formula & symmetry & theory & result \\
\hline
Sc$_3$HfC$_2$Se$_2$ & P3m1, no. 156 & DFT (r2SCAN) & interband part of Im ε(ω) at a photon energy of 0.5 eV 8.3; interband part of Im ε(ω) at a photon energy of 0.75 eV 1.2; interband part of Im ε(ω) at a photon energy of 1 eV 0.00; interband part of Im ε(ω) at a photon energy of 1.25 eV 0.07; interband part of Im ε(ω) at a photon energy of 1.5 eV 2.7; interband part of Im ε(ω) at a photon energy of 2 eV 9.3 \\
Hf3Ni7As4 & C2/m & DFT (r2SCAN) & interband part of Im ε(ω) at a photon energy of 3 eV 15; interband part of Im ε(ω) at a photon energy of 5 eV 9.4 \\
Y$_3$Zn$_4$Al$_2$ & C2/m, no. 12 & DFT (r2SCAN) & interband part of Im ε(ω) at a photon energy of 0.5 eV 57; interband part of Im ε(ω) at a photon energy of 0.75 eV 31; interband part of Im ε(ω) at a photon energy of 1 eV 23; interband part of Im ε(ω) at a photon energy of 1.25 eV 27; interband part of Im ε(ω) at a photon energy of 1.5 eV 19; interband part of Im ε(ω) at a photon energy of 2 eV 10 \\
Ba$_2$HgBi$_2$ & Cmc2$_1$, no. 36 & r2SCAN+rVV10 & interband part of Im ε(ω) at a photon energy of 3 eV 13; interband part of Im ε(ω) at a photon energy of 5 eV 6.0 \\
TiRhP & Pnma, no. 62 & DFT (r2SCAN) & interband part of Im ε(ω) at a photon energy of 3 eV 18; interband part of Im ε(ω) at a photon energy of 5 eV 9.1 \\
ScMg$_2$In$_4$ & Cmmm, no. 65 & DFT (r2SCAN) & interband part of Im ε(ω) at a photon energy of 3 eV 12; interband part of Im ε(ω) at a photon energy of 5 eV 4.6 \\
RhIrZn$_6$ & Pmm2, no. 25 & DFT (r2SCAN) & interband part of Im ε(ω) at a photon energy of 0.5 eV 54; interband part of Im ε(ω) at a photon energy of 0.75 eV 44; interband part of Im ε(ω) at a photon energy of 1 eV 31; interband part of Im ε(ω) at a photon energy of 1.25 eV 25; interband part of Im ε(ω) at a photon energy of 1.5 eV 19; interband part of Im ε(ω) at a photon energy of 2 eV 19 \\
CoGa$_2$ & I4/mmm, no. 139 & DFT (r2SCAN) & interband part of Im ε(ω) at a photon energy of 3 eV 14; interband part of Im ε(ω) at a photon energy of 5 eV 12 \\
ScPd$_6$Sn & P4/mmm, no. 123 & DFT (r2SCAN) & interband part of Im ε(ω) at a photon energy of 0.5 eV 21; interband part of Im ε(ω) at a photon energy of 0.75 eV 21; interband part of Im ε(ω) at a photon energy of 1 eV 33; interband part of Im ε(ω) at a photon energy of 1.25 eV 43; interband part of Im ε(ω) at a photon energy of 1.5 eV 43; interband part of Im ε(ω) at a photon energy of 2 eV 24 \\
BaPt$_2$Al$_9$ & I4$_1$/amd, no. 141 & DFT (r2SCAN) & interband part of Im ε(ω) at a photon energy of 3 eV 18; interband part of Im ε(ω) at a photon energy of 5 eV 5.9 \\
CaRhN & P4/mmm, no. 123 & DFT (r2SCAN) & interband part of Im ε(ω) at a photon energy of 0.5 eV 19; interband part of Im ε(ω) at a photon energy of 0.75 eV 11; interband part of Im ε(ω) at a photon energy of 1 eV 9.9; interband part of Im ε(ω) at a photon energy of 1.25 eV 12; interband part of Im ε(ω) at a photon energy of 1.5 eV 12; interband part of Im ε(ω) at a photon energy of 2 eV 13 \\
La8PdZn2 & C2/m & DFT (r2SCAN) & interband part of Im ε(ω) at a photon energy of 3 eV 9.0; interband part of Im ε(ω) at a photon energy of 5 eV 4.9 \\